{"formula": "amorphous In-Zn oxide (In:Zn = 5:1)", "case": "O atom (bonded to 3 In; 3.26 Å from the defect) at an O vacancy holding one H (charge +1; as H on metal; the missing O was bonded to 3 In; nearest metals In at 2.1 Å, In at 2.3 Å, In at 2.4 Å, Zn at 3.1 Å and In at 3.8 Å)", "xc": "DFT (r2SCAN)", "remark": "such values missed their lab check; a learned potential made the glass", "¹⁷O quadrupole coupling constant (C_Q) [MHz]": -4.96, "quadrupolar asymmetry": 0.74}
{"formula": "amorphous In-Ga oxide (In:Ga = 1:2)", "case": "O atom (bonded to 1 In and 3 Ga; 3.38 Å from the defect) at an O vacancy (charge 0; the missing O was bonded to 3 In and 1 Ga; nearest metals In at 1.7 Å, Ga at 2.1 Å, In at 2.3 Å, In at 2.4 Å and Ga at 3.0 Å)", "xc": "DFT (r2SCAN)", "remark": "such values missed their lab check; a learned potential made the glass", "¹⁷O quadrupole coupling constant (C_Q) [MHz]": 1.92, "quadrupolar asymmetry": 0.51}
{"formula": "amorphous Ga-Zn-O with Ga:Zn = 5:1", "case": "O atom (bonded to 2 Ga and 1 Zn; to 3 Ga and 1 Zn without the defect; 3.12 Å from the defect) at interstitial H (charge +1; as a hydroxyl; nearest metals Ga at 2.4 Å, Ga at 2.5 Å, Ga at 2.7 Å, Ga at 3.1 Å and Ga at 3.4 Å)", "xc": "DFT (r2SCAN)", "remark": "such values missed their lab check; a learned potential made the glass; includes a lasting rearrangement of the glass", "¹⁷O quadrupole coupling constant (C_Q) [MHz]": 5.02, "quadrupolar asymmetry": 0.72}
{"formula": "amorphous phase of In-Ga-Zn-O with 2:3:1 cation stoichiometry", "case": "O atom (bonded to 2 Ga and 2 Zn at 1.89 to 2.05 Å), melt-quench model no. 6, without defects", "xc": "r2SCAN with semicore states", "remark": "such values missed their lab check; a learned potential made the glass", "¹⁷O quadrupole coupling constant (C_Q) [MHz]": -1.56}
{"formula": "amorphous In-Ga-O with In:Ga = 2:1", "case": "O atom (bonded to 3 In and 1 Ga at 2.03 to 2.31 Å), melt-quench model no. 6, without defects", "xc": "r2SCAN with semicore states", "remark": "such values missed their lab check; a learned potential made the glass", "¹⁷O quadrupole coupling constant (C_Q) [MHz]": 2.17}
{"formula": "a-InGaZnO₄ (cooling rate 270 K/ps)", "case": "O atom (bonded to 1 Ga and 3 Zn; 3.63 Å from the defect) at an O vacancy with one H 4.0 Å away (charge -1; as H on metal; the missing O was bonded to 2 In and 1 Ga; the metals nearest to the vacant site are Zn at 1.7 Å, In at 2.0 Å, In at 2.5 Å, Zn at 3.0 Å and Ga at 3.5 Å)", "xc": "HSE06 on r2SCAN geometries", "remark": "such values missed their lab check; a learned potential made the glass; it may ionize in a larger cell; metals trap two of the electrons, and in HSE06 such forms are almost never as stable as charge +1", "¹⁷O quadrupole coupling constant (C_Q) [MHz]": -2.97}
{"formula": "amorphous Ga-Zn-O with Ga:Zn = 1:1", "case": "O atom (bonded to 1 Ga and 3 Zn; to 1 Ga and 2 Zn without the defect; 3.15 Å from the defect) at interstitial H (charge -1; as H on metal; nearest metals Zn at 1.6 Å, Zn at 1.7 Å, Ga at 2.8 Å, Ga at 3.3 Å and Zn at 3.4 Å)", "xc": "LAK on r2SCAN geometries", "remark": "such values missed their lab check; a learned potential made the glass; usually not the lowest form at this charge; includes a lasting rearrangement of the glass; the sign means little, as η is near 1", "¹⁷O quadrupole coupling constant (C_Q) [MHz]": -2.62}